First-principles data

Q: What does DFT-r2SCAN give for Na$_{5}$NiS$_{4}$ (P2$_{1}$/m, no. 11)?
A: The mass density is 2.30 g/cm3, the decomposition energy ΔE$_{d}$ (compound minus competing phases) is 66 meV per atom and the cohesive energy per atom is 3.19 eV per atom.

Q: What does DFT-r2SCAN give for CeCrFeB$_{6}$ (Imm2, no. 44) (no spin)?
A: The mass density is 6.39 g/cm3, the cohesive energy per atom is 6.00 eV per atom and the N(E$_{F}$) is 0.304 per eV per atom.

Task: estimate the DFT-r2SCAN result for CuMnF$_{4}$ (P2$_{1}$/c, no. 14).
Answer: mass density 4.72 g/cm3, decomposition energy ΔE$_{d}$ (compound minus competing phases) 18 meV per atom and cohesive energy per atom 4.14 eV per atom

Q: What does DFT-r2SCAN give for LiPt (Pm-3m)?
A: The mass density is 13.43 g/cm3, the decomposition energy ΔE$_{d}$ (compound minus competing phases) is 132 meV per atom, the cohesive energy per atom is 4.14 eV per atom and the N(E$_{F}$) is 0.33 per eV per atom.